* Cs2WSe2S2 (Pnma), wavelength: 589: HSE06 with independent particles, at 589 nm refractive index at 589 nm, if that lies below the direct gap, on HSE06's bands 2.37, birefringence at 589 nm, if that lies below the direct gap, on HSE06's bands 0.173
* cadmium cyanamide (P63/mmc), wavelength: 589: HSE06 with independent particles, at 589 nm refractive index at 589 nm, if that lies below the direct gap, on HSE06's bands 2.04, birefringence at 589 nm, if that lies below the direct gap, on HSE06's bands 0.718